Computed values

[PBEsol] Al2CoNb [P4/mmm]: theoretical band-gap energy = 0.00 eV
[HSE06@PBE] S4SnZr [P-3m1]: theoretical band-gap energy = 1.90 eV
[LDA] AsBi2ClSc2 [P3m1]: theoretical band-gap energy = 0.00 eV
[PBEsol] open-framework Si (Si24) [Cmcm]: theoretical band-gap energy = 0.42 eV [measured: band gap = 1.3 eV (orthorhombic o-Si24 (CAS zeolite type), quasidirect, approximate)]
[PBEsol] AsGa2In2P3 [R3m], under uniaxial strain of +2% in the [0001] direction: theoretical band-gap energy = 0.00 eV
[HSE06] SeTeZr, freestanding sheet: theoretical band-gap energy = 0.96 eV
[LDA] HfO4Sn [Cmmm]: theoretical band-gap energy = 2.42 eV
[PBEsol] HfMoN2 [P-3m1], +2.25% axial strain along [1-100] at fixed cross-section: theoretical band-gap energy = 0.00 eV
[LDA] AlCu [P-1], +2% uniaxial strain along [001], other dimensions held: theoretical band-gap energy = 0.00 eV [measured: unstrained AlCu (body-centered orthorhombic): band gap = 0 eV (metallic, no gap)]
[TPSS] C2HfTa [R-3m]: theoretical band-gap energy = 0.00 eV
[PBE] Ru3Co2Cu [Pm], -1% uniaxial strain along [010]: theoretical band-gap energy = 0.00 eV
[rVV10] Fe2SSe [P4mm] (remark: doubtful): theoretical band-gap energy = 0.00 eV